First-principles data

SiO2–B2O3–P2O5 glass (73.4 mol% SiO2, 20.3 mol% B2O3, 6.3 mol% P2O5) by r2SCAN+rVV10 (remark: a learned potential made the glass; the cells have voids) → specific heat capacity in the harmonic approximation at 500 K 1.03 J/g·K, specific heat capacity in the harmonic approximation at 600 K 1.10 J/g·K
Al0.53Mg0.47O1.14N0.09 glass by r2SCAN+rVV10 (remark: a learned potential made the glass) → average Born dynamical charge of aluminum 2.56 e, average Born dynamical charge of magnesium 1.97 e, average Born dynamical charge of nitrogen -2.11 e, average Born dynamical charge of oxygen -1.86 e
SiO2–ZrO2 glass (95 mol% SiO2, 5 mol% ZrO2) by r2SCAN+rVV10 (remark: a learned potential made the glass) → electronic contribution to the dielectric constant 2.25, zero-frequency dielectric constant 4.23
C76H11Si13 glass (2.265 g/cm3) by r2SCAN+rVV10 (remark: a learned potential made the glass) → elastic modulus (E) 214.073 GPa, average number of nearest neighbors per atom 3.343, mean bond length ⟨d⟩ 1.613 Å, E_form 0.450 eV per atom, P -0.956 GPa
HfO2–Nb2O5–La2O3–SiO2 glass (57.1 mol% HfO2, 23.8 mol% Nb2O5, 12.2 mol% La2O3, 6.8 mol% SiO2) by r2SCAN+rVV10 (remark: a learned potential made the glass) → specific heat capacity in the harmonic approximation at 100 K 0.151 J/g·K, specific heat capacity in the harmonic approximation at 150 K 0.222 J/g·K, specific heat capacity in the harmonic approximation at 200 K 0.276 J/g·K, specific heat capacity in the harmonic approximation at 250 K 0.317 J/g·K, specific heat capacity in the harmonic approximation at room temperature 0.347 J/g·K, specific heat capacity in the harmonic approximation at 400 K 0.386 J/g·K
Ge15S85 glass (at.%) by r2SCAN+rVV10 (remark: a learned potential made the glass) → specific heat capacity in the harmonic approximation at 100 K 0.331 J/g·K, specific heat capacity in the harmonic approximation at 150 K 0.432 J/g·K, specific heat capacity in the harmonic approximation at 200 K 0.500 J/g·K, specific heat capacity in the harmonic approximation at 250 K 0.543 J/g·K, specific heat capacity in the harmonic approximation at room temperature 0.571 J/g·K, specific heat capacity in the harmonic approximation at 400 K 0.604 J/g·K
O62.5Al25Si12.5 glass, potassium interstitial, site-to-site average by r²SCAN (remark: the same calculation in HSE06 failed its lab check; a learned potential made the glass) → (0/+1) level relative to the valence band maximum 4.37 eV
O62.5Al25Hf12.5 glass, vacancy on the aluminum site, site-to-site average by r²SCAN (remark: the same calculation in HSE06 failed its lab check; a learned potential made the glass) → (−2/−1) level relative to the valence band maximum 0.96 eV, (−3/−2) level relative to the valence band maximum 1.08 eV, (−3/−1) level relative to the valence band maximum 1.02 eV
As58Se42 glass (at.%) by r2SCAN+D3 (remark: a learned potential made the glass) → calculated electronic band gap ignoring tail states 1.478 eV
SnO2–Ga2O3–WO3 glass (68.2 mol% SnO2, 17.6 mol% Ga2O3, 14.1 mol% WO3) by r2SCAN+rVV10 (remark: a learned potential made the glass) → Cahill–Pohl κ_min at room temperature 0.94 W/(m K), high-temperature k_min from the Cahill model 1.0 W/(m K), longitudinal elastic wave speed 4.93 km s⁻¹, transverse sound velocity v_t 2.62 km s⁻¹
TiO2–ZrO2–Y2O3–Lu2O3 glass (45.8 mol% TiO2, 33.7 mol% ZrO2, 12.7 mol% Y2O3, 7.8 mol% Lu2O3) by r2SCAN+rVV10 (remark: a learned potential made the glass) → electronic contribution to the dielectric constant 4.72, zero-frequency dielectric constant 23.3
ZrO2–Al2O3–Ta2O5 glass (65.8 mol% ZrO2, 26.8 mol% Al2O3, 7.4 mol% Ta2O5) by r2SCAN with HSE06's shift (remark: a learned potential made the glass) → calculated optical gap E_opt from Tauc extrapolation 5.193 eV, n(633 nm) 2.004